Calculations on Ti3Mn3FePd9 (P-3m1) with r²SCAN yield a ρ of 9.30 g/cc, a signed distance to the hull of all other phases (positive above) of 142 meV atom⁻¹, a cohesive energy of 4.51 eV/atom and a Fermi-level density of states of 0.41 per eV per atom.

With r²SCAN, we obtain for LaHfNbO5 (P3) a ρ of 7.14 g/cc, a signed distance to the hull of all other phases (positive above) of 129 meV atom⁻¹ and a cohesive energy of 7.22 eV/atom.

Calculations on Ba2HfReN5 (P4/nmm) with r²SCAN yield a ρ of 7.41 g/cc, a signed distance to the hull of all other phases (positive above) of 113 meV atom⁻¹ and a cohesive energy of 5.66 eV/atom.

Calculations on Cr2HfGeSe6 (Fdd2) with r²SCAN yield a ρ of 6.00 g/cc, a signed distance to the hull of all other phases (positive above) of 64 meV atom⁻¹ and a cohesive energy of 4.11 eV/atom.

Calculations on NaMoRe2O6 (P-1) with r2SCAN+rVV10 yield a ρ of 7.85 g/cc, a signed distance to the hull of all other phases (positive above) of 71 meV atom⁻¹ and a cohesive energy of 5.83 eV/atom.

Calculations on SrCaZrTe4 (P2/m) with r²SCAN yield a ρ of 4.65 g/cc, a signed distance to the hull of all other phases (positive above) of 60 meV atom⁻¹ and a cohesive energy of 4.19 eV/atom.

With r2SCAN+rVV10, we obtain for SnMoN2 (P6_3/mmc) a ρ of 7.95 g/cc, a signed distance to the hull of all other phases (positive above) of 52 meV atom⁻¹, a cohesive energy of 5.09 eV/atom and a Fermi-level density of states of 0.19 per eV per atom.

With r²SCAN, we obtain for TiGe2N4 (P2_1/m) (nonmagnetic calculation) a ρ of 4.58 g/cc and a cohesive energy of 5.10 eV/atom.